First-principles data

formula; space group; system; method; remark; result
orthorhombic TiRu4Al5; Cmmm; -; r2SCAN; -; bulk elastic modulus 198 GPa
cubic Ca3BiI3; I4_132; -; r²SCAN+rVV10; -; calculated minimum vertical gap between the valence and conduction bands 1.78 eV
kyanite-type Al2GeO5; -; -; r2SCAN; -; heat of formation -2.76 eV atom⁻¹
cubic RuTeSe; P2_13; -; r²SCAN+rVV10; -; bulk elastic modulus 136 GPa
tetragonal Cd2PdO4; P4_122; -; r2SCAN; -; "crystal density 7.09 g/cm3; decomposition energy (negative if stable) 32 meV/atom; cohesive energy 3.47 eV atom⁻¹"
hexagonal Sc2BAs3O12; P6_3/m; neutral vacant oxygen site (Va_O), in the oxygen-rich limit; r2SCAN; -; E_form 2.57 eV
triclinic Ag5CuV2O8; P1; -; r2SCAN; -; "modulus of rigidity 16 GPa; elastic modulus 44 GPa"
rhombohedral Hg2(BF4)F3; R-3m; (0001) surface; HSE06, as a correction to r²SCAN+rVV10; the crystal distorts in a learned potential; "ionization energy I from DFT-HSE06 10.29 eV; electron affinity χ of the lowest-energy surface calculated with HSE06 7.16 eV"
cubic TiNbRu2; Fm-3m; -; r2SCAN; -; calculated band gap E_g 0.00 eV
rhombohedral Hf3Hg2N2; R-3m; -; r2SCAN; -; heat of formation -1.10 eV atom⁻¹
WMo2O6; P42/mnm; -; r²SCAN+U; -; "maximum magnetic moment on an individual atom 1.67 μB; μ_0M_s 0.00 T; magnetic energy difference ΔE = E_other − E_FM (lowest-energy other order) -66 meV per magnetic atom"
tetragonal Ca7Cu8ZnO16; P4mm; -; HSE06; -; "crystal density 4.88 g/cm3; decomposition energy (negative if stable) 63 meV/atom"